1. CuZnSc$_{4}$Mg$_{4}$ [Cmmm, #65]: PET-MAD-S 1.6 (machine-learned potential) isotropic shear modulus μ (Hill approximation) 29.09 GPa, VRH-averaged elastic modulus E 73.39 GPa, maximum phonon frequency at Γ (simulation cell) 264.5 cm-1, energy relative to the composition-weighted average of Mg$_{2}$Sc$_{2}$Cu and Mg$_{2}$Sc$_{2}$Zn in their I4/mmm forms 2.672 meV atom⁻¹, polycrystalline Poisson's ratio ν (Hill average) 0.262, v$_{L}$ (polycrystal) 5.296 km s⁻¹
2. cubic magnesium dioxide: GGA-PBEsol isotropic shear modulus μ (Hill approximation) 85.97 GPa, VRH-averaged elastic modulus E 213.0 GPa, single-crystal elastic constant C11 253.2 GPa, single-crystal elastic constant C12 77.04 GPa, single-crystal elastic constant C44 84.60 GPa
3. Au$_{3}$Mn$_{2}$Mg [P4/mmm, #123]: SevenNet-l3i5 (machine-learned potential) (remark: not the ground state; doubtful: it relaxed to a cell whose proportions differ from the given one's by over 8%) isotropic shear modulus μ (Hill approximation) 11.40 GPa, VRH-averaged elastic modulus E 32.85 GPa, single-crystal elastic constant C11 107.2 GPa, single-crystal elastic constant C12 106.0 GPa, single-crystal elastic constant C13 83.46 GPa, single-crystal elastic constant C33 92.59 GPa
4. Ni$_{4}$PtPd$_{3}$Ge$_{2}$Si$_{2}$ [I4mm, #107]: MACE-MPA-0 (machine-learned potential) isotropic shear modulus μ (Hill approximation) 40.16 GPa, VRH-averaged elastic modulus E 111.3 GPa, maximum phonon frequency at Γ (simulation cell) 410.7 cm-1, energy relative to the composition-weighted average of Pt$_{2}$Ni$_{2}$GeSi and Pd$_{2}$Ni$_{2}$GeSi in their P4mm forms -3.522 meV atom⁻¹, polycrystalline Poisson's ratio ν (Hill average) 0.386, v$_{L}$ (polycrystal) 4.687 km s⁻¹
5. CdNaP [F$\bar{4}$3m, #216]: SOGGA isotropic shear modulus μ (Hill approximation) 31.38 GPa, VRH-averaged elastic modulus E 78.62 GPa, single-crystal elastic constant C11 99.87 GPa, single-crystal elastic constant C12 29.50 GPa, single-crystal elastic constant C44 29.08 GPa
6. Ir$_{2}$HfSc$_{2}$ [P$\bar{3}$m1, #164]: PET-MAD-S 1.6 (machine-learned potential) isotropic shear modulus μ (Hill approximation) 46.10 GPa, VRH-averaged elastic modulus E 123.5 GPa, single-crystal elastic constant C11 200.1 GPa, single-crystal elastic constant C12 98.91 GPa, single-crystal elastic constant C13 101.4 GPa, single-crystal elastic constant C33 158.3 GPa
7. AuVS2 [R-3m]: SevenNet-l3i5 (machine-learned potential) isotropic shear modulus μ (Hill approximation) 25.34 GPa, VRH-averaged elastic modulus E 68.38 GPa, single-crystal elastic constant C11 83.76 GPa, single-crystal elastic constant C12 50.11 GPa, single-crystal elastic constant C13 54.39 GPa, single-crystal elastic constant C33 280.9 GPa
8. Hg4SSeTe2 [I-42m, no. 121]: GGA-PBEsol isotropic shear modulus μ (Hill approximation) 13.07 GPa, VRH-averaged elastic modulus E 35.94 GPa, single-crystal elastic constant C11 58.62 GPa, single-crystal elastic constant C12 42.92 GPa, single-crystal elastic constant C13 42.34 GPa, single-crystal elastic constant C33 58.04 GPa
9. hR24-WB3 [R-3m]: PET-OMat-S (machine-learned potential) isotropic shear modulus μ (Hill approximation) 226.9 GPa, VRH-averaged elastic modulus E 543.0 GPa, single-crystal elastic constant C11 626.8 GPa, single-crystal elastic constant C12 116.8 GPa, single-crystal elastic constant C13 185.4 GPa, single-crystal elastic constant C33 465.2 GPa
10. Li$_{2}$NaH$_{3}$I$_{2}$ClBr$_{3}$ [P1, #1]: GGA-PBEsol isotropic shear modulus μ (Hill approximation) 3.39 GPa, VRH-averaged elastic modulus E 9.11 GPa, maximum phonon frequency at Γ (simulation cell) 2329 cm-1, polycrystalline Poisson's ratio ν (Hill average) 0.343, v$_{L}$ (polycrystal) 2.188 km s⁻¹, polycrystalline shear wave velocity 1.069 km s⁻¹
11. YCsSe$_{2}$ [P$\bar{3}$m1, #164]: PET-OMAD-S+D3(BJ) (machine-learned potential) isotropic shear modulus μ (Hill approximation) 22.31 GPa, VRH-averaged elastic modulus E 56.67 GPa, single-crystal elastic constant C11 66.76 GPa, single-crystal elastic constant C12 26.45 GPa, single-crystal elastic constant C13 23.71 GPa, single-crystal elastic constant C33 90.99 GPa
12. AgCs$_{2}$F$_{5}$ [P4/mmm, #123]: HSE isotropic shear modulus μ (Hill approximation) 7.48 GPa, VRH-averaged elastic modulus E 19.48 GPa, single-crystal elastic constant C11 29.13 GPa, single-crystal elastic constant C12 4.87 GPa, single-crystal elastic constant C13 9.02 GPa, single-crystal elastic constant C33 49.25 GPa
13. GaAl4P5 [I-4]: GFN1-xTB (tight binding) isotropic shear modulus μ (Hill approximation) 36.89 GPa, VRH-averaged elastic modulus E 93.09 GPa, single-crystal elastic constant C11 107.1 GPa, single-crystal elastic constant C12 40.47 GPa, single-crystal elastic constant C13 48.03 GPa, single-crystal elastic constant C33 98.94 GPa
14. In2SnS [I-42d]: GGA-PBEsol isotropic shear modulus μ (Hill approximation) 16.08 GPa, VRH-averaged elastic modulus E 42.83 GPa, single-crystal elastic constant C11 53.27 GPa, single-crystal elastic constant C12 37.37 GPa, single-crystal elastic constant C13 35.50 GPa, single-crystal elastic constant C33 58.75 GPa
15. Cu2MnSiSe2Te2 [Fmm2]: GGA-PBEsol isotropic shear modulus μ (Hill approximation) 21.81 GPa, VRH-averaged elastic modulus E 58.62 GPa, maximum spin magnetic moment on a single atom 4.127 μB, polycrystalline Poisson's ratio ν (Hill average) 0.344, v$_{L}$ (polycrystal) 4.079 km s⁻¹, polycrystalline shear wave velocity 1.989 km s⁻¹
16. RuLaNaH$_{6}$ [F$\bar{4}$3m, #216]: PET-OMAD-S (machine-learned potential) isotropic shear modulus μ (Hill approximation) 26.12 GPa, VRH-averaged elastic modulus E 67.69 GPa, single-crystal elastic constant C11 93.52 GPa, single-crystal elastic constant C12 36.11 GPa, single-crystal elastic constant C44 24.52 GPa, polycrystalline Poisson's ratio ν (Hill average) 0.296